formula	space group	method	result
RbAuPo$_{2}$	No. 127	r²SCAN+rVV10	energy above hull 42 meV/atom; cohesive energy 2.83 eV/atom; density 7.94 g/cm³; formation energy with spin-orbit coupling -0.397 eV/atom
C$_{6}$H$_{7}$CdI$_{2}$NO	No. 2	r2SCAN	r2SCAN gap without the coupling 2.95 eV
HfPd$_{12}$Cu$_{6}$	No. 148	r2SCAN	energy of formation -0.24 eV/atom
TaFeAl	No. 38	r²SCAN + SOC	spin magnetisation 0.26 T
PaF5	I4/m	r²SCAN+rVV10	mean Bader charge (Pa) 3.30 e; mean Bader charge (F) -0.66 e
TaMo$_{3}$	No. 129	r2SCAN	interband ε2 (0.5 eV) 44; interband ε2 (0.75 eV) 60; interband ε2 (1 eV) 40; interband ε2 (1.25 eV) 36; interband ε2 (1.5 eV) 34; interband ε2 (2 eV) 28
Mn$_{2}$PaO$_{6}$	No. 139	r²SCAN+U	unscreened plasma energy of free electrons 3.26 eV; least unscreened plasma energy over polarisations 0.19 eV; lowest plasmon 1.43 eV; interband onset 0.56 eV; width of clear window above plasmon 0.14 eV; sunlight absorbed by an opaque piece 66 %
AuAlS$_{2}$	No. 72	r²SCAN+rVV10	electron mass within layers 0.31 m_e; electron density of states mass 0.58 m_e; effective density of conduction states at 300 K 1.1e+19 per cm³; distance to the next conduction band 0.00 eV; hole mass 0.31 m_e; hole mass within layers 0.25 m_e
Mg$_{2}$RhO$_{2}$(BO$_{3}$)	No. 55	r2SCAN	mean Bader charge (Mg) 1.76 e; mean Bader charge (Rh) 1.32 e; mean Bader charge (B) 2.41 e; mean Bader charge (O) -1.45 e
Sc$_{6}$Ru$_{5}$Au	No. 71	r2SCAN	reflectance (450 nm) 38 %; reflectance (550 nm) 46 %; reflectance (633 nm) 48 %; reflectance (650 nm) 48 %
Sc6Ge2P3Se	C2/m	r2SCAN	mean interband ε2 from 800 to 2500 nm 18
C$_{24}$H$_{36}$N$_{2}$NiO$_{8}$	No. 1	r²SCAN+rVV10	energy of formation -0.33 eV/atom